DFT-r2SCAN run on inverse perovskite Sc3InN, fluorine at an interstitial site (F_i) finished: F binding energy (one added atom) = 3.36 eV, excess volume of the cell with one added F atom over the pristine cell = 7.0 Å3, change in total magnetization of the cell upon insertion of one F atom = 0.00 μ_B
DFT-r2SCAN run on TaW7 (#229), fluorine at an interstitial site (F_i) finished: F binding energy (one added atom) = -2.24 eV, excess volume of the cell with one added F atom over the pristine cell = 12.0 Å3, change in total magnetization of the cell upon insertion of one F atom = 0.00 μ_B
DFT-r2SCAN run on Ta3Ge (#86), fluorine at an interstitial site (F_i) finished: F binding energy (one added atom) = 1.30 eV, excess volume of the cell with one added F atom over the pristine cell = 10.1 Å3, change in total magnetization of the cell upon insertion of one F atom = 0.00 μ_B
DFT-r2SCAN run on gamma-Nb4N3 (#139), fluorine at an interstitial site (F_i) finished: F binding energy (one added atom) = 1.17 eV, excess volume of the cell with one added F atom over the pristine cell = 8.2 Å3, change in total magnetization of the cell upon insertion of one F atom = 0.00 μ_B
DFT-r2SCAN run on Hf5Si4 (#92), fluorine at an interstitial site (F_i) finished: F binding energy (one added atom) = 2.84 eV, excess volume of the cell with one added F atom over the pristine cell = 9.0 Å3, change in total magnetization of the cell upon insertion of one F atom = 0.00 μ_B
DFT-r2SCAN run on ScHf3N2 (P-3m1), interstitial F finished: F binding energy (one added atom) = 4.18 eV, excess volume of the cell with one added F atom over the pristine cell = 0.9 Å3, change in total magnetization of the cell upon insertion of one F atom = 2.04 μ_B
DFT-r2SCAN run on Ti4TaC4 (I4/m), interstitial F finished: F binding energy (one added atom) = 3.75 eV, excess volume of the cell with one added F atom over the pristine cell = 2.4 Å3, change in total magnetization of the cell upon insertion of one F atom = 0.00 μ_B
DFT-r2SCAN run on Zr4SiC3 (#194), fluorine at an interstitial site (F_i) (remark: with the framework broken) finished: F binding energy (one added atom) = 3.92 eV
DFT-r2SCAN run on AlHf4N3 (#194), fluorine at an interstitial site (F_i) finished: F binding energy (one added atom) = 3.18 eV, excess volume of the cell with one added F atom over the pristine cell = 4.1 Å3, change in total magnetization of the cell upon insertion of one F atom = 0.00 μ_B
DFT-r2SCAN run on Zr5N2 (#15), fluorine at an interstitial site (F_i) finished: F binding energy (one added atom) = 4.04 eV, excess volume of the cell with one added F atom over the pristine cell = 2.1 Å3, change in total magnetization of the cell upon insertion of one F atom = 0.00 μ_B
DFT-r2SCAN run on BiInO4 (#65), fluorine at an interstitial site (F_i) (remark: with one O atom pushed out of its site, with the framework broken) finished: F binding energy (one added atom) = 0.69 eV
r²SCAN+rVV10 run on Ag2BeSnTe4 (#121), fluorine at an interstitial site (F_i) finished: F binding energy (one added atom) = 3.38 eV, excess volume of the cell with one added F atom over the pristine cell = 6.9 Å3, change in total magnetization of the cell upon insertion of one F atom = 0.00 μ_B